First-principles data

| Compound | Space group | Case | Theory | Length of the defect's O-Si bond [Å] |
|---|---|---|---|---|
| α-quartz SiO$_{2}$ | P3$_{2}$21 | Hf$_\text{Si}$–O$_\text{i}$ pair, C1-symmetric defect with net charge -1 | RPBE at r²SCAN's lattice | 1.798 |